Computed values

| Compound | Space group | Case | Theory | Remark | Result |
|---|---|---|---|---|---|
| aluminum | Fm-3m | single Al self-diffusion hop by the vacancy mechanism, jump vector (0, 0.5, 0.5) in fractional coordinates, jump length 2.83 Å | GGA-PBEsol | not checked against measurements | migration barrier 0.60 eV |
| O vacancy filled by one H in amorphous In-Ga-Zn oxide, In:Ga:Zn atomic ratio 1:4:1 | - | total charge -1, r(Ga–H) = 1.56 Å, r(H···O) = 2.45 Å to the nearest O | r²SCAN | a learned potential made the glass; this method's wavenumbers just missed their lab check | ω$_{max}$ of H (harmonic) 1918 cm-1; q$_{Bader}$(H) -0.44 e |
| gas-phase dissociation AsHEt⁻ → AsEt + H⁻ | - | - | ωB97M-V//ωB97X-D3(BJ) | not checked against measurements | fragmentation energy at 0 K 3.13 eV |
| aluminum nitride | P6$_3$mc | ordered alloy with B substituting for 1 of 4 Al atoms, wurtzite phase, neutral Al$_3$BN$_4$ cell with P3m1 symmetry, B ordered in complete (0001) layers, under uniaxial tensile stress along [0001] | HSE06 on r2SCAN geometries | on a coarse k-mesh that may miss the band edges | HOMO–LUMO gap at the maximum r2SCAN stress (zero if the dopant introduces carriers) 3.50 eV |
| the gas-phase reaction SiCl3(CH2CH2CH3) + SiF(OH)(OSiH3)2 → SiCl2(CH2CH2CH3)(OSiF(OSiH3)2) + HCl | - | second reactant: a molecular model of a silanol beside a fluoride; surface modeled: silica | transition-state theory with Eckart tunneling on r2SCAN-D4//ωB97X-D3(BJ) | not checked against measurements; part of the path wasn't followed, so the barrier may be higher | log10 of the high-pressure-limit rate constant (cm³ molecule⁻¹ s⁻¹) at 100 °C -26.2; log10 of the high-pressure-limit rate constant (cm³ molecule⁻¹ s⁻¹) at 200 °C -24.4; log10 of the high-pressure-limit rate constant (cm³ molecule⁻¹ s⁻¹) at 300 °C -23.2; log10 of the high-pressure-limit rate constant (cm³ molecule⁻¹ s⁻¹) at 400 °C -22.3 |
| Al2Ca | Fd-3m | - | r2SCAN + defect scattering theory | not checked against measurements | dilute-limit residual resistivity increase per at.% of excess Al, off-stoichiometry accommodated by Al antisites on the Ca sublattice 5.82 μΩ·cm |
| methylated a-SiO$_2$ (SiOCH model) with 2.8 Si-CH$_3$ and 1.4 OH per nm² | - | MoCl5 adsorbed, A = 1.45 nm² per cell | r2SCAN+rVV10 | one patch of a glass that a learned potential made; the slab may have a lower form | closest Mo···O contact, Mo of the molecule to O of the surface 2.27 angstrom; closest Cl···H contact, Cl of the molecule to H of the surface 2.47 angstrom; maximum relative elongation of the molecule's Mo–Cl bonds on adsorption 5 %; q$_{Bader}$ of the adsorbed molecule -0.06 e |
| Mo(110) with 3.6 Br per nm² on its terrace | - | etch step *MoBr + *Br → MoBr2(g) (the Mo is an adatom, and takes Br from the terrace), 1.12 nm² cell | r2SCAN+rVV10 | not checked against measurements | E$_{rxn}$ to the adsorbed product state 0.04 eV |
| clean RuAl(110) | - | surface Ru atom (bonded to 6 Al and 4 Ru, and to 2 C of the adsorbate; 0.2 Å above the adsorbate-free surface's top heavy atom) beside intact adsorbed C2H4, θ = 1.00 nm⁻² | PBEsol ΔSCF on r2SCAN+rVV10 geometries | its lab check passed, but had no case like this | binding energy offset of the ruthenium 3d5/2 photoemission peak from the substrate's own peak 0.34 eV |
| Si-alloyed polar Pca2₁ ZrO$_2$ with Si on 3.12% of cation sites | - | fully relaxed Zr$_{31}$SiO$_{64}$ supercell, one special quasi-random structure | r2SCAN+rVV10 | not checked against measurements | a-axis length 5.284 angstrom; cell parameter b 5.049 angstrom; c 5.070 angstrom |
| amorphous phase of In-Ga-Zn-O with 2:2:1 cation stoichiometry | - | Ga atom (bonded to 6 O at 1.95 to 2.05 Å), quenched structure 7, no defects | LAK on r2SCAN geometries | such values missed their lab check; a learned potential made the glass; the sign means little, as η is near 1 | C_Q(⁷¹Ga) -5.2 MHz |
| oxidative attack of CH3C(O)OOH on the Ge–H bond of the SiGe model cluster Ge(GeH$_3$)$_2$(SiH$_3$)-H in aqueous solution | - | one-step oxidation, [etchant] = 1 M, 3 extra explicit H2O | r2SCAN-D4/SMD//B3LYP-D4 | this method missed its lab check; B3LYP-D4 and ωB97M-V disagree, so the saddle may be misplaced; ωB97M-V's barriers for Ge and SiGe are far above those from measured etch rates | Gibbs free energy of activation ΔG‡ at 25 °C for the greatest climb from the reactants or any previously reached minimum 60.9 kJ mol⁻¹; log10(k$_{Eyring}$/s⁻¹) per bond at 25 °C with 1 mol/L etchant 2.1 |
| reaction Si2H6* → SiH3SiH2* + H* on Si-terminated CoSi2(111) precovered with 3.6 CO per nm² | - | in-plane cell area 1.12 nm² | RPBE//rev-vdW-DF2 | - | E$_{TS}$ − E(separately adsorbed products) 1.09 eV; transition-state energy relative to the gas-phase reactant 1.06 eV |
| gas-phase reaction CH3CH2SH + Si(CH3)(OSiH3)3 → CH4 + Si(OSiH3)3(SCH2CH3) | - | second reactant: a molecular model of a methyl; surface modeled: a low-k organosilicate | ωB97X-D3(BJ) | - | internuclear separation of the reacting H–S bond in the first reactant 1.34 angstrom; first-reactant Mayer bond order for the H–S bond that undergoes reaction 0.97; second reactant's reacting Si–C bond length 1.84 angstrom; Mayer bond order of the reacting Si-C bond in the second reactant 1.22; Hirshfeld charge q(Si) at the reaction centre of the second reactant 0.57 e |
| N_O in amorphous In-Zn oxide (In:Zn = 1:2) | - | at an O site originally bonded to Zn at 1.93 Å, Zn at 2.07 Å, Zn at 2.07 Å, Zn at 2.15 Å, Zn at 2.16 Å, Fermi level at the conduction band minimum, against ½N2 and ½O2 | HSE | a learned potential made the glass; not checked against measurements, and a related check on crystals missed; a single hole may be bound too weakly; one site in one model | E^f (q = 0) 4.50 eV |
| hydroxylated monoclinic HfO2(001), with 7.6 bridging OH per nm² | - | surface O atom (bonded to 4 Hf; 2.8 Å below the surface's top heavy atom; one of 8 alike) | PBEsol ΔSCF on r2SCAN+rVV10 geometries | its lab check passed, but had no case like this | O 1s XPS binding energy on the vacuum scale with single-line experimental calibration 535.78 eV; binding energy offset of the oxygen 1s photoemission peak from the substrate's own peak 0.38 eV |
| AlI$_4$* → AlI$_3$* + I* on the Al-terminated Al$_3$Ta(110) surface | - | - | rev-vdW-DF2 | this method missed its lab check; a bond is so stretched that an adsorbate may be little more than its pieces | forward barrier E$_a$,fwd, referenced to the adsorbed reactant 0.03 eV |
| dmbd adsorbed on Ru(10-11) | - | dmbd: 2,3-dimethylbutadiene | rev-vdW-DF2 | - | shortest C-Ru distance (adsorbate C, surface Ru) 2.19 angstrom; maximum C–C bond distance in the adsorbate 1.52 angstrom |
| amorphous Ga-Zn-O with Ga:Zn = 5:1 | - | O atom (bonded to 3 Ga; 3.54 Å from the defect) at an O vacancy holding one H (charge +1; as H on metal; the missing O was bonded to 3 Ga; nearest metals Ga at 1.8 Å, Ga at 2.2 Å, Ga at 2.4 Å, Ga at 3.3 Å and Ga at 3.5 Å) | r²SCAN | such values missed their lab check; a learned potential made the glass | C_Q(¹⁷O) 5.95 MHz; electric-field-gradient (EFG) asymmetry η 0.27 |
| 4H-silicon carbide | P6$_3$mc | N dopant on a C site neighboring a F dopant on a C site, 4H polytype, charge -1, spin 1/2, on the hexagonal site of C and the quasi-cubic site of C, about C1 symmetry, nucleus: C with 4 Si at 1.85 to 1.88 Å, 1.88 Å from the atom with the most spin | HSE | - | smallest-magnitude principal value of the ¹³C hyperfine tensor 29.0 MHz; ¹³C hyperfine principal value A$_2$ (intermediate in magnitude) 29.6 MHz; ¹³C hyperfine principal value A$_{zz}$ (largest in magnitude) 41.0 MHz; core spin-polarisation contribution to the ¹³C Fermi contact term -3.28 MHz |
| bare wurtzite ZnO(10-10) | - | etch step COF2(g) → COF (on 1 O and 1 Zn) + F (on 2 Zn) (COF2 breaking its C-F bond), 1.34 nm² cell | HSE06-D3(BJ)//r2SCAN+rVV10 | the saddle covers only a later part of the step | computed transition-state bandgap of the thin slab with surface states 2.55 eV |
| zinc-blende ZnS | F-43m | F interstitial defect, in the lowest-energy configuration along its migration path | HSE | not checked against measurements | elastic dipole P at charge -1, Fermi level at the valence band maximum, with P$_{ij}$ = P δ$_{ij}$ (positive for expansion of the host) 3.3 eV |
| gas-phase dissociative electron attachment e⁻ + SnCl3(StBu) → SnCl2(StBu) + Cl⁻ | - | - | r2SCAN-D4//ωB97X-D3(BJ) | not checked against measurements | E$_{th}$ (thermochemical, 0 K) -0.06 eV |
| HfO$_2$/SiO$_2$/Si(110) | - | Si dangling bond (backed by three Si, a centre of the Pb family) near the interface, at a depth of 0.8 Å in Si, measured from interface 1 between its upper (110) face and SiO$_2$ | HSE | one site in one model | net spin polarization N↑ − N↓ in charge state +1 0.00 Bohr magnetons; d$_{min}$ of the Si atom (bond to Si, q = +1) 2.299 angstrom; IAO partial charge on Si (charge state +1) 0.12 e |